{"compound": "InGa3P3As", "space_group": "Cm", "system": "Sb substituting for P (site 2 of 4), 1 in 12", "method": "r2SCAN+SOC", "remark": "doubtful: it includes the strain energy of another functional's geometry", "substitution energy [eV]": 0.87}
{"compound": "C11b Ti₂Pd", "system": "Sb_Pd center, 1 of 9 replaced", "method": "OFR2", "remark": "doubtful: it includes the strain energy of another functional's geometry", "substitution energy [eV]": 0.69}
{"compound": "Zr₂TaWC₄", "space_group": "P2/m, #10", "system": "Nb_Ta center, 1 of 4 replaced", "method": "r2SCAN+SOC", "remark": "doubtful: it includes the strain energy of another functional's geometry", "substitution energy [eV]": 0.14}
{"compound": "Ti₃Ga₂O", "space_group": "P4₁32, #213", "system": "Pb_Ga center, 1 of 8 replaced", "method": "DFT (PBEsol)", "substitution energy [eV]": 2.16}